4H-SiC (space group P63mc), Be on C's site, 4H polytype, charge -1, spin 1/2, on the quasi-cubic site of C, about Cs symmetry, nucleus: Si with 3 C at 1.90 to 1.91 Å and 1 Be at 1.97 Å, 1.97 Å from the atom with the most spin, mean of 2 alike / DFT-HSE06 (remark: the isotropic part lacks core polarization) / principal ²⁹Si hyperfine value (smallest in size): 24.8 MHz / principal ²⁹Si hyperfine value (middle in size): 24.9 MHz / principal ²⁹Si hyperfine value (largest in size): 27.1 MHz
diamond cubic Si, In-Au pair (InSi–AuSi), charge +1, spin 1/2, about Cs symmetry, nucleus: Si with 3 Si at 2.33 to 2.37 Å and 1 Au at 2.43 Å, 4.15 Å from the atom with the most spin, mean of 2 alike / DFT-HSE06 (remark: rough, as it's sensitive to the k-mesh; the isotropic part lacks core polarization) / principal ²⁹Si hyperfine value (smallest in size): -4.07 MHz / principal ²⁹Si hyperfine value (middle in size): -5.22 MHz / principal ²⁹Si hyperfine value (largest in size): -31.8 MHz
HfSiO4 (space group I41/amd, No. 141), Hf-site Co (CoHf), charge -3, spin 1, about C2v symmetry, nucleus: Si with 4 O at 1.59 to 1.64 Å, 3.77 Å from the atom with the most spin, mean of 2 alike / DFT-HSE06 (remark: the isotropic part lacks core polarization) / principal ²⁹Si hyperfine value (smallest in size): -0.40 MHz / principal ²⁹Si hyperfine value (middle in size): -0.60 MHz / principal ²⁹Si hyperfine value (largest in size): -1.48 MHz